DFT results

| formula | space group | system | theory | remark | result |
|---|---|---|---|---|---|
| dissociative (e,2e) ionization of gas-phase SiCl(NH₃) to NH₃⁺ and neutral SiCl | - | - | B2GP-PLYP-D3(BJ)//ωB97X-D3(BJ) | not checked against measurements | thermodynamic threshold (T = 0 K) 10.89 eV |
| bare (110) face of tungsten | - | reaction AlMe2(OiPr) → AlMe(OiPr)* + Me* (AlMe2(OiPr) = isopropoxodimethylaluminium) at a full inhibitor layer of (dimethylamino)trimethylsilane (bound by SiMe3(NMe2) → SiC5H14N* + ½ H2; 2.0 per nm²), surface cell area 1.48 nm² | optB88-vdW//r2SCAN+rVV10 | not checked against measurements | reaction energy from the separated reactants to the adsorbed products -1.18 eV |
| gaseous Mo(C5H4tBu)2(S2) | - | from the crystal with space group P21/c, 4 formula units per primitive cell | rev-vdW-DF2 | - | dipole moment μ 5.01 D; average length of the Mo–S bonds 2.450 angstrom; average length of the Mo–C bonds 2.330 angstrom |
| hydroxyl-bearing (111) face of In₂O₃ (bixbyite structure) with 3.4 OH per nm² in bridging sites | - | band of the skeletal bend at Si bonded to three C and O (mixed with the skeletal bend at In bonded to six O; the lower in wavenumber of 2 such; one mode per cell) at the reacting site after the step O-H* + SiMe3(NMe2) → O-SiMe3* + HNMe2, 1.8 nm² surface cell | rev-vdW-DF2 | not checked against measurements; the product may have lower forms; less sure, as it couples to atoms that were held | integrated IR absorption intensity per cell, polarised along the surface normal 1.6 km/mol |
| first-order saddle point on the gas-phase ligand-exchange pathway from SiH₂Cl₂ + Al(CH₃)₃ to SiH₂ClCH₃ + Al(CH₃)₂Cl | - | on the S = 0 spin surface | ωB97X-D3(BJ) | - | distance between the Al and Cl atoms of the bond being made 2.25 angstrom; Mayer bond index for the forming Al-Cl bond 0.67 |
| CsCl-type AgLi | - | r²SCAN geometry | LAK | - | mean Fermi velocity v_F 11.9 ×10⁵ m/s |
| the gas-phase dissociative ionization e⁻ + ZrCl2(OMe)2 → ZrCl2(OMe) + OCH3⁺ (rearranged) + 2 e⁻ | - | - | ωB97M-V//ωB97X-D3(BJ) | not checked against measurements | thermodynamic threshold (T = 0 K) 12.05 eV |
| vacuum-separated HfO₂ (1̄11) slab containing 3 cation layers and constructed from the monoclinic structure (space group P21/c) | - | no adsorbates | r2SCAN+rVV10 | not checked against measurements; the k-mesh can miss a band edge | ionisation energy I (mean of top and bottom faces) 6.84 eV; E_ea averaged over the two sides 2.40 eV; calculated E_g (counting any surface states) 4.44 eV |
| Si₂Ge≡Ge• centre near the SiO₂/relaxed Si₀.₂₅Ge₀.₇₅(001) interface | - | 1.4 Å into the Si0.25Ge0.75 from interface 1, total charge 0, reaction: Ge• + H2O → Ge-OH + H | LC-ωPBE + transition-state theory with a kT/h prefactor | one path at one site in one model; the released atom ends up bonded, not free; not checked against measurements | log10 k_f (k_f in s⁻¹, ZPE-corrected) at 125 °C -5.3; log10 k_f (k_f in s⁻¹, ZPE-corrected) at 400 °C 2.4; log10(k_rev/s⁻¹) with zero-point energy correction at 125 °C -0.3; log10(k_rev/s⁻¹) with zero-point energy correction at 400 °C 5.3 |
| gaseous P(tBu)⁻ | - | doublet, anion of: (tert-butyl)phosphorus | ωB97X-D3(BJ) | - | q_Hirshfeld(P) -0.59 e; Hirshfeld (stockholder) charge of the tertiary butyl group -0.41 e; Hirshfeld spin on P 0.87; Hirshfeld spin population on the tert-butyl ligand 0.13 |
| Sn(OH)₃(OSn(OH)₃) + H₂O → 2 Sn(OH)₄ in water | - | 1 M in pure H2O, no dissociation, no explicit solvent waters | PBE0-D3(BJ)/SMD//B3LYP-D4 | checked against only a few measurements | ΔG_rxn at 25 °C -11.3 kJ/mol |
| CHNH₂(ads) on NiAl(110) with Al/Ni termination | - | - | rev-vdW-DF2 | this method missed its lab check | formation energy relative to CH₄(g), NH₃(g) and H₂(g) 1.43 eV |
| non-crystalline In–Ga–Zn oxide with [In]:[Ga]:[Zn] = 2:1:2 | - | In atom (bonded to 6 O; 3.64 Å from the defect) at interstitial H (charge -1; as H on metal; nearest metals In at 1.8 Å, Zn at 1.8 Å, In at 3.0 Å, Zn at 3.1 Å and Zn at 3.2 Å) | DFT (r2SCAN) | not checked against measurements; a learned potential made the glass; usually not the lowest form at this charge; without the cell's charged background, about 0.2 eV higher per unit of positive charge; with the core hole its sign may differ | initial-state In 1s core-level binding energy shift relative to the In average in the defect-free film -0.31 eV; In 1s binding energy shift without final-state effects, relative to the same atom in the absence of the defect -0.29 eV |
| gas-phase dissociative ionization e⁻ + Mg(NH2)(OtBu) → Mg(OtBu)⁺ (rearranged) + NH2 + 2 e⁻ | - | - | PBE0-D3(BJ)//ωB97X-D3(BJ) | not checked against measurements | thermodynamic threshold (T = 0 K) 10.46 eV |
| indium aluminum arsenide (In₃AlAs₄) | #215 | substitutional W on the In site, ordered alloy, under the most favorable growth conditions for the defect, Δμ_W = 0 eV and Δμ_In = -0.54 eV relative to the elemental phases | r2SCAN+rVV10 with HSE06 band edges | the defect may not keep this charge in a larger cell; not checked against measurements | formation energy at the VBM for charge state +3 2.28 eV |
| rutile TiO2 with 2 Al for Ti and 1 O vacancy in 16 formula units | - | lowest arrangement found, (001) film at -2% biaxial strain, space group Cm, the ideal rutile cell's axes a ≤ b | DFT-PBEsol | not checked against measurements; the rutile cell can't hold a distortion that may lower it | lattice parameter a 4.488 angstrom; cell parameter along the b axis 4.488 angstrom; unit-cell dimension c 2.972 angstrom; V/Z 29.93 Å³; maximum angular distortion of the unit cell from 90° 1.1 degrees |